Computed values

r2SCAN+rVV10 gives a single manganese adatom on tungsten (110) subjected to 1.5% in-plane biaxial compression a nearest-neighbour distance to W at the preferred adsorption site of 2.60 Å, a Δz from the clean surface's topmost atom, at the most stable binding site of 2.06 Å, a Bader partial charge at the energetically preferred site of 0.32 e and a Hirshfeld spin moment (absolute value) of the adsorbed atom at its global-minimum adsorption site of 4.26 Bohr magnetons.